Calculated properties

Within r2SCAN with HSE06's shift, a-Si0.54Mg0.27B0.1Ca0.09OxNy (N/(N+O) = 0.23) (remark: a learned potential made the glass) is found to have a calculated Tauc optical gap of 5.43 eV and an index of refraction (n) for 633 nm light of 1.681. a-Ge17Si41Te42 was studied in r2SCAN (remark: a learned potential made the glass), where its low-frequency dielectric constant equals 14.9. Within r2SCAN+rVV10, amorphous Ta83Zr17 oxide (remark: a learned potential made the glass) is found to have a gravimetric density of 7.259 g/cm^3, a Young's modulus of 95.2 GPa, an average number of nearest neighbors per cation of 5.78, an average bond distance of 1.986 angstrom and a formation energy per atom (E_form) of -3.11 eV atom⁻¹. Within r2SCAN+rVV10, a-In0.31Sn0.27Ga0.23Zn0.19O1.54 (remark: a learned potential made the glass) is found to have a gravimetric density of 6.317 g/cm^3, a Young's modulus of 113 GPa, an average number of nearest neighbors per cation of 5.25, an average bond distance of 2.051 angstrom and a formation energy per atom (E_form) of -1.79 eV atom⁻¹. a-Al0.53Si0.28Li0.11Sr0.08O1.49 was studied in r2SCAN+rVV10 (remark: a learned potential made the glass), where its gravimetric density equals 2.851 g/cm^3, its Young's modulus equals 89.1 GPa, its average number of nearest neighbors per cation equals 4.41, its average bond distance equals 1.872 angstrom and its formation energy per atom (E_form) equals -3.10 eV atom⁻¹. a-Ti0.87Ta0.13O2.065 was studied in r2SCAN with HSE06's shift (remark: a learned potential made the glass), where its calculated Tauc optical gap equals 4.01 eV and its index of refraction (n) for 633 nm light equals 2.414. a-Al0.54Ta0.3Nb0.16O1.96 was studied in r2SCAN (remark: a learned potential made the glass), where its low-frequency dielectric constant equals 12.3. Within r2SCAN with HSE06's shift, a-Hf0.9Al0.1OxNy (N/(N+O) = 0.14) (remark: a learned potential made the glass) is found to have a calculated Tauc optical gap of 4.11 eV and an index of refraction (n) for 633 nm light of 2.173. a-As25Ga30S31Se14 was studied in r2SCAN with HSE06's shift (remark: a learned potential made the glass), where its index of refraction (n) for 1550 nm light equals 2.762. Within r2SCAN+rVV10, amorphous Al55Hf28Ti17 oxide (remark: a learned potential made the glass) is found to have a gravimetric density of 5.474 g/cm^3, a Young's modulus of 150 GPa, an average number of nearest neighbors per cation of 5.33, an average bond distance of 1.936 angstrom and a formation energy per atom (E_form) of -3.38 eV atom⁻¹. Within r2SCAN, B6Co75Nb19 amorphous alloy (remark: a learned potential made the glass) is found to have a gravimetric density of 8.757 g/cm^3, a mean number of nearest neighbours of 12.3, an average bond distance of 2.557 angstrom and a formation energy per atom (E_form) of 0.0674 eV atom⁻¹. amorphous Si83Al17 oxynitride with 30% N was studied in r2SCAN (remark: a learned potential made the glass), where its calculated bandgap with tail states equals 3.98 eV.